Calculated properties

CsAs4N3O6 [P6/mmm] | PET-OMat-S (machine-learned potential) | V/N 19.2 Å³ per atom
Zn2Ir2La [No. 139] | MACE-MPA-0 (machine-learned potential) | V/N 19.0 Å³ per atom
SnIn4Au2 [No. 107], -2.4% uniaxial strain along [001] | DFT (PBEsol) | V/N 22.6 Å³ per atom
TaCoNiAl5 [Pmm2] | HSE06 hybrid DFT | V/N 13.8 Å³ per atom